Calculated properties

formula	space group	theory	compression modulus [GPa]
tetragonal Cu2Au5Zn	#139	r2SCAN	151
La2CoPdC	P4/mmm	r2SCAN	93